DFT results

HSE run on Hf2SnS5Se, point defect In_Hf (next to 6 S) in a sheet, 1 in 6 (remark: doubtful) finished: work function = 6.98 eV
rev-vdW-DF2 run on Ir5ZnAl4 in P4/mmm, tetragonal, (101) face, 11.7 Å film finished: work function = 4.31 eV
r²SCAN run on Ta3MoSi2 in Fmm2, orthorhombic, (110) face, 4.3 Å film (remark: doubtful) finished: work function = 4.00 eV
HSE run on Mn2Ga2Si in P-3m1, (0001) surface, 5.0 Å film finished: work function = 4.41 eV
HSE run on Ti2TaBi, slab model of the (110) surface, about 12 Å thick, with As for the outermost Bi finished: work function = 4.13 eV
GGA-PBEsol run on Sc2Au3Ag, (110) film, about 12 Å thick, with Zn for the outermost Ag finished: work function = 4.29 eV
DFT-LDA run on ordered Zr0.5Ti0.5As in P6_3mc, hexagonal, (11-20) face, 9.2 Å film finished: work function = 4.17 eV
r²SCAN run on YRhZn in P-62m, hexagonal, (10-10) face, 18.3 Å film finished: work function = 3.03 eV
r²SCAN run on PtPd3 in P-6m2, hexagonal, (11-20) face, 8.2 Å film finished: work function = 4.90 eV
DFT-LDA run on La2Ni3Si2 in C2/m, monoclinic, (110) face, 10.4 Å film finished: work function = 3.15 eV
DFT-LDA run on BaWFeP2 in I-4m2, tetragonal, (100) face, 3.8 Å film finished: work function = 4.39 eV
HSE run on YPt2Cu in I4/mmm, (100) surface, 4.1 Å film finished: work function = 3.69 eV
GGA-PBEsol run on CsCl-type VRu, (110) face, 16.8 Å film finished: work function = 4.75 eV
GGA-PBEsol run on MgAg2Cu, (110) film, about 11 Å thick, with Li for the outermost Ag finished: work function = 3.71 eV
GGA-PBEsol run on Pd4CuAl3 in P4/mmm, tetragonal, (110) face, 4.3 Å film finished: work function = 4.75 eV
r²SCAN run on VMoTaO6 in P-42_1m, tetragonal, (100) face, 9.5 Å film finished: work function = 4.96 eV
TASK run on TaRhGe in Pnma, orthorhombic, (010) face, 3.8 Å film finished: work function = 4.16 eV
r²SCAN run on Ta2CS2, point defect Nb_Ta in a sheet, 1 in 14 finished: work function = 5.52 eV
r²SCAN run on NbNi8 in I4/mmm, tetragonal, (100) face, 11.2 Å film (remark: doubtful) finished: work function = 4.66 eV
DFT-LDA run on rock-salt YSe in Fm-3m, (001) surface, 11.4 Å film finished: work function = 3.26 eV
PBEsol+SOC run on Sc2FeCo3 in P63/mmc, (10-10) surface, 4.2 Å film finished: work function = 3.35 eV
r²SCAN run on Pt2AuAg3 in P-3m1, trigonal, (0001) face, 14.1 Å film finished: work function = 4.89 eV
GGA-PBEsol run on SrIrCoSi2 in I-4m2, (100) surface, 4.0 Å film finished: work function = 3.85 eV
HSE run on Y6PtZn5 in Cmmm, orthorhombic, (010) face, 22.3 Å film finished: work function = 3.56 eV